With DD-PBE0 on HSE06 geometries, we obtain for a vacancy of Zn in wurtzite ZnO [P63mc] (charge -1, spin 1/2, about Cs symmetry, nucleus: Zn with 4 O at 1.96 to 1.99 Å, 3.55 Å from the atom with the most spin, mean of 2 alike) (remark: the isotropic part lacks core polarization) an isotropic part of the zinc-67 hyperfine coupling of -1.08 MHz and a Zn-67 anisotropic HFCC A$_{dip}$ (A∥ = A$_{iso}$ + 2A_dip) of 0.07 MHz.
Calculations on a Ga–vacancy defect pair (GaZn–VIn) in InGaZnO$_4$ [No. 10] (Ga and Zn ordered in rows, charge -1, spin 1/2, on the In site with 6 O at a mean 2.19 Å, about Cs symmetry, nucleus: Zn with 5 O at 1.96 to 2.22 Å, 2.02 Å from the atom with the most spin) with r²SCAN on HSE06 geometries (remark: the isotropic part lacks core polarization) yield an isotropic part of the zinc-67 hyperfine coupling of -25.1 MHz and a Zn-67 anisotropic HFCC A$_{dip}$ (A∥ = A$_{iso}$ + 2A_dip) of 3.77 MHz.